RhCo4Pt3(010) slab (C2/m), d_slab = 4.0 Å
functional: r2SCAN
electronic DOS in a window of about ±0.2 eV centered on the Fermi energy: 0.933 states/eV per atom
spin polarization near the Fermi level: -57.86 %
max. atomic spin moment ms: 2.209 μ_B

Fe2GeSi (P4/mmm)
functional: HSE06
electronic DOS in a window of about ±0.2 eV centered on the Fermi energy: 0.092 states/eV per atom

Ba3Pd3Cu, (001) thin film, thickness t ≈ 15 Å (ordered-cell indices), Pt substitution at the outermost Pd sites
functional: mBEEF
electronic DOS in a window of about ±0.2 eV centered on the Fermi energy: 0.294 states/eV per atom

B2 FeSi(110) slab, d_slab = 13.5 Å
functional: LDA
electronic DOS in a window of about ±0.2 eV centered on the Fermi energy: 0.393 states/eV per atom

TaWO4(100) slab (Pmn2_1), d_slab = 4.1 Å
functional: LDA
electronic DOS in a window of about ±0.2 eV centered on the Fermi energy: 0.251 states/eV per atom

Ba2IrO3(100) slab (Immm), d_slab = 7.7 Å
functional: BEEF-vdW
electronic DOS in a window of about ±0.2 eV centered on the Fermi energy: 0.934 states/eV per atom

NbRh(010) slab (P2_1/m), d_slab = 13.6 Å
functional: LDA
electronic DOS in a window of about ±0.2 eV centered on the Fermi energy: 0.969 states/eV per atom

MnFe8(110) slab (I4/mmm), d_slab = 11.8 Å
functional: PBEsol
electronic DOS in a window of about ±0.2 eV centered on the Fermi energy: 1.143 states/eV per atom
spin polarization near the Fermi level: 28.24 %
max. atomic spin moment ms: 2.416 μ_B

AuCu2SiS4 (I-42m)
functional: r2SCAN-L
electronic DOS in a window of about ±0.2 eV centered on the Fermi energy: 0.690 states/eV per atom

BaSi2(10-11) slab (P6/mmm), d_slab = 8.7 Å
functional: r2SCAN
electronic DOS in a window of about ±0.2 eV centered on the Fermi energy: 0.373 states/eV per atom

Au2Ag3 (Fdd2)
functional: r2SCAN
electronic DOS in a window of about ±0.2 eV centered on the Fermi energy: 0.264 states/eV per atom

LaYCu2Si2 (P-3m1)
functional: HSE12s+SOC
electronic DOS in a window of about ±0.2 eV centered on the Fermi energy: 0.255 states/eV per atom

Li3SmBi2 (P-3m1)
functional: PBEsol+U+SOC
electronic DOS in a window of about ±0.2 eV centered on the Fermi energy: 0.615 states/eV per atom
max. atomic spin moment ms: 5.480 μ_B
maximum absolute m_orb over all atomic sites: 1.800 μ_B

Cu2P(111) slab (Fm-3m), d_slab = 15.6 Å
functional: PBEsol
electronic DOS in a window of about ±0.2 eV centered on the Fermi energy: 0.442 states/eV per atom

HfZr4Ag(110) slab (P4/mmm), d_slab = 6.6 Å
functional: HSE06
electronic DOS in a window of about ±0.2 eV centered on the Fermi energy: 1.071 states/eV per atom

ZrAg4 (I4/m), (110) surface, 9.2 Å film
functional: HSE06
electronic DOS in a window of about ±0.2 eV centered on the Fermi energy: 0.478 states/eV per atom

Mg3Y3CuGe2(10-10) slab (P-62m), d_slab = 12.4 Å
functional: r2SCAN+D3(BJ)
electronic DOS in a window of about ±0.2 eV centered on the Fermi energy: 0.453 states/eV per atom

Sc3RhAu2(101) slab (P4/mmm), d_slab = 9.4 Å
functional: r2SCAN
remark: doubtful
electronic DOS in a window of about ±0.2 eV centered on the Fermi energy: 0.780 states/eV per atom

MgHfZrAg, (110) thin film, thickness: approx. 9 Å
functional: LDA
electronic DOS in a window of about ±0.2 eV centered on the Fermi energy: 0.922 states/eV per atom

SrMg2InSn (I4mm), (100) surface, 7.0 Å film
functional: AM05
electronic DOS in a window of about ±0.2 eV centered on the Fermi energy: 0.455 states/eV per atom

Zr2SbP(11-20) slab (P6_3/mmc), d_slab = 9.5 Å
functional: PBEsol
electronic DOS in a window of about ±0.2 eV centered on the Fermi energy: 0.453 states/eV per atom

TiCuGeSi (P4/nmm)
functional: HSE06
electronic DOS in a window of about ±0.2 eV centered on the Fermi energy: 0.414 states/eV per atom

Ba2SrAg(010) slab (Pnma), d_slab = 11.1 Å
functional: PBEsol
electronic DOS in a window of about ±0.2 eV centered on the Fermi energy: 1.407 states/eV per atom

ZrCo2P2 (I4/mmm)
functional: PBEsol
electronic DOS in a window of about ±0.2 eV centered on the Fermi energy: 0.478 states/eV per atom
spin polarization near the Fermi level: 1.34 %
modulus of rigidity (Hill average): 111.8 GPa
modulus of elasticity (Hill average): 285.9 GPa
elastic stiffness constant C11: 372.4 GPa
elastic stiffness constant C12: 105.7 GPa

Pd8Zn2Sb(110) slab (C2/m), d_slab = 11.6 Å
functional: optPBE-vdW
electronic DOS in a window of about ±0.2 eV centered on the Fermi energy: 0.499 states/eV per atom

CoNiCuAl3 (P4mm)
functional: PBEsol
electronic DOS in a window of about ±0.2 eV centered on the Fermi energy: 0.327 states/eV per atom
spin polarization near the Fermi level: 17.09 %
modulus of rigidity (Hill average): 88.25 GPa
modulus of elasticity (Hill average): 224.2 GPa
elastic stiffness constant C11: 234.5 GPa
elastic stiffness constant C12: 130.6 GPa

Si4C(110) slab (I4_1/amd), d_slab = 9.9 Å
functional: LDA
electronic DOS in a window of about ±0.2 eV centered on the Fermi energy: 0.215 states/eV per atom

Ni2Si, (100) thin film, thickness: approx. 8 Å
functional: r2SCAN
electronic DOS in a window of about ±0.2 eV centered on the Fermi energy: 0.342 states/eV per atom

TiF (R-3m), two-dimensional crystal, 1-layer slab
functional: MS-PBEl
electronic DOS in a window of about ±0.2 eV centered on the Fermi energy: 0.325 states/eV per atom

RuIrCu, (101) thin film, thickness: approx. 10 Å
functional: PBEsol
electronic DOS in a window of about ±0.2 eV centered on the Fermi energy: 0.992 states/eV per atom

NiAgCu2(11-20) slab (R3m), d_slab = 3.9 Å
functional: r2SCAN
electronic DOS in a window of about ±0.2 eV centered on the Fermi energy: 0.464 states/eV per atom
max. atomic spin moment ms: 0.743 μ_B

ScAuSn, (10-10) thin film, thickness t ≈ 8 Å (ordered-cell indices), Pd substitution at the outermost Au sites
functional: HSE06
electronic DOS in a window of about ±0.2 eV centered on the Fermi energy: 0.548 states/eV per atom